First-principles data

Formula & Case & Theory & Remark & Result \\
\hline
bare a-InGaZnO$_4$ & etch step *GaF + HF(g) → *GaF-F + H (on 1 O), where F is shared with In (HF splitting its H-F bond; once the site has reacted with 1 HF), at a site with one Ga that starts bonded to O at 1.87, O at 1.89, O at 1.90, O at 1.94 and F at 2.20 Å, 1.16 nm² cell & r²SCAN+rVV10 & one patch of a glass that a learned potential made; the reference surface relaxed to a lower form & pre-reaction highest occupied energy level of the slab with respect to vacuum -6.44 eV; energy of the lowest unoccupied state of the initial slab, referenced to vacuum -4.50 eV \\
unpassivated β-Si$_3$N$_4$ (0001) surface & etch step PF3(g) → F (on 1 Si) + PF2 (on 1 N and 1 Si) (PF3 breaking its P-F bond), simulation cell of 1.50 nm² & r²SCAN+rVV10 & the surface is metastable, as it has a lower form & pre-reaction highest occupied energy level of the slab with respect to vacuum -6.21 eV; energy of the lowest unoccupied state of the initial slab, referenced to vacuum -3.34 eV; change in surface-normal dipole per cell with products adsorbed vs. the pre-reaction surface (outward positive) 0.08 e Å \\
4H-SiC(0001) (rest of the surface covered with H) & reaction F* + H* → HF(g) (recombinative desorption) at two neighbouring top atoms (Si-F and Si-H), in-plane supercell area of 0.98 nm² & r²SCAN+rVV10 & its k-points omit Γ, so the gap may be too wide & vacuum-aligned highest occupied eigenvalue of the initial slab -6.36 eV; E$_{LUMO}$ of the slab vs. vacuum (before the step) -3.21 eV; E$_{HOMO}$ − E$_{vac}$ of the slab after the reaction step with any gaseous product removed -5.28 eV; E$_{LUMO}$ − E$_{vac}$ of the slab after reaction, with any gaseous byproduct removed -3.63 eV \\
unpassivated Si$_{0.5}$Ge$_{0.5}$(100), p(2×2) buckled-dimer reconstruction & etch step SF4(g) → F (on 1 Si) + SF3 (on 1 Ge) (SF4 breaking its S-F bond), simulation cell of 1.22 nm² & r²SCAN+rVV10 & its k-points omit Γ, so the gap may be too wide; one random arrangement of the alloy & pre-reaction highest occupied energy level of the slab with respect to vacuum -5.29 eV; energy of the lowest unoccupied state of the initial slab, referenced to vacuum -4.72 eV \\
a-SiO$_2$ at a surface coverage of 4.1 OH/nm² & reaction O-H* + O-Pd(acac)* → (O)2Pd* + Hacac (later ligand exchange; following O-H* + Pd(acac)2 → O-Pd(acac)* + Hacac; the grafted Pd is bonded to one O and one OH of the surface), in-plane supercell area of 1.45 nm² & r²SCAN+rVV10 & may be largely strain; one patch of a glass that a learned potential made & E$_{HOMO}$ − E$_{vac}$ of the slab after the reaction step with any gaseous product removed -6.95 eV; E$_{LUMO}$ − E$_{vac}$ of the slab after reaction, with any gaseous byproduct removed -5.76 eV; μ$_{after}$ − μ$_{before}$ for the surface in this step (per cell, outward component, without any gaseous product) -0.07 e Å \\
hydroxylated α-Al$_2$O$_3$(0001) with 15.3 bridging OH per nm² & reaction O-H* + Si(NMe2)4 → O-Si(NMe2)3* + HNMe2 (first ligand exchange), in-plane supercell area of 1.37 nm² & r²SCAN+rVV10 & - & vacuum-aligned highest occupied eigenvalue of the initial slab -5.57 eV; E$_{LUMO}$ of the slab vs. vacuum (before the step) -0.60 eV; change in the slab's outward dipole per supercell on going from the initial surface to the saddle point 0.12 e Å; Hirshfeld charge Q$_{Hirsh}$ (reacting O, TS) -0.37 e \\
(100) silicon with a 2×1 dimer reconstruction and every dimer atom singly Cl-terminated & etch step (*Si)2(*SiCl)CCl + Cl2(g) → (*Si)2CCl2 + *SiCl2 (Cl2 breaking the C-Si dimer bond; C in place of the reacting Si atom), simulation cell of 1.18 nm² & r²SCAN+rVV10 & its k-points omit Γ, so the gap may be too wide & pre-reaction highest occupied energy level of the slab with respect to vacuum -6.22 eV; energy of the lowest unoccupied state of the initial slab, referenced to vacuum -4.77 eV; E$_{HOMO}$ − E$_{vac}$ of the slab (after the step, any gaseous product desorbed) -6.20 eV; vacuum-referenced energy of the slab's lowest unoccupied state after reaction and desorption of any volatile product -4.69 eV \\
hydroxylated monoclinic HfO$_2$ ($\bar{1}$11) with terminal and bridging OH densities of 2.3 and 2.3 nm⁻² respectively & reaction O-H* + SiBr4 → O-SiBr3* + HBr (first ligand exchange), in-plane supercell area of 1.31 nm² & r²SCAN+rVV10 & - & vacuum-aligned highest occupied eigenvalue of the initial slab -7.02 eV; E$_{LUMO}$ of the slab vs. vacuum (before the step) -2.18 eV; change in the slab's outward dipole per supercell on going from the initial surface to the saddle point -0.14 e Å \\